Calculations on TaMo3S5Te3 (Pm) (+0.8% uniaxial strain along [100]) with PBE+D3(BJ) yield a cell volume per atom of 20.1 Å^3/atom.

Calculations on ordered Ga0.75Al0.25N (P-43m, cubic) (under uniaxial strain of +0.5% in the [111] direction) with PET-OMAD-S (machine-learned potential) yield a cell volume per atom of 11.2 Å^3/atom.